| Crystal | Space group | Case | Theory | Perpendicular strain ε_⊥ along the (0001) normal [%] |
|---|---|---|---|---|
| ordered HfS1.75Se0.25 | P3m1 | biaxial ε_∥ = -2.25%, (0001) plane | PBE+D3(BJ) | 0.775 |
| ZrTa4W3C8 | R3m | biaxial ε_∥ = -0.8%, (0001) plane | DFT-PBEsol | 0.768 |
| Cu2NiTi3S8 | R-3m | biaxial ε_∥ = +0.8%, (0001) plane | DFT-PBE | -0.655 |
| ordered Hf0.4Ti0.6N | R-3m | biaxial ε_∥ = -1%, (0001) plane | DFT-PBE | 0.769 |
| Sc2RuBiO6 | R3 | biaxial ε_∥ = +1.5%, (0001) plane | DFT-PBE | -1.951 |
| 2H-silver aluminate | - | biaxial ε_∥ = +0.5%, (0001) plane | DFT-PBEsol | -0.148 |
| SnSi5Ge6 | P3m1 | biaxial ε_∥ = -1.5%, (0001) plane | DFT-PBEsol | 0.669 |
| HfTaC2 | R-3m | -1% biaxial strain in the (0001) plane | DFT-PBE | 0.595 |
| Al8P4Sb3As | R3m | -1.5% biaxial strain in the (0001) plane | DFT-PBEsol | 0.828 |
| TiWN | P31m | biaxial ε_∥ = -2.4%, (0001) plane | DFT-PBE | 2.197 |
| Bi2Te3 (bismuth telluride) | R-3m | biaxial ε_∥ = -1.5%, (0001) plane | PBE+D3(BJ) | 1.654 |
| BiRuO3 | R3c | biaxial ε_∥ = -1.2%, (0001) plane | DFT-PBE | 2.180 |